Simulation summary

[r2SCAN ΔSCF on r2SCAN+rVV10 geometries] clean CoSi2(111) surface with Si–Co–Si trilayer termination, surface Co atom (bonded to 7 Si, and to Cl of the adsorbate; 0.5 Å below the adsorbate-free surface's top heavy atom) beside reacted BCl3 (split into BCl2 (on Co and Si) and Cl (on Co and Si)), at a coverage of 0.91/nm² (remark: its lab check passed, but had no case like this; its calibration, in a metal, may not carry over; other products may be lower): Co 2p3/2 binding energy (referenced to the Fermi level, calibrated to one measured line) = 778.23 eV